DFT results

r2SCAN+rVV10 run on MgZn3Si4P8 [P-4] finished: V/N = 19.3 Å^3/atom
r2SCAN+rVV10 run on Te8S [C2] finished: V/N = 33.1 Å^3/atom